Calculated properties

HSE06 hybrid DFT run on NbSn₂Te₆ in #12 finished: calculated band gap = 0.0 eV
M06-SX run on Hf₄Rh₄Sb₃As in #215 finished: calculated direct band gap = 1.607 eV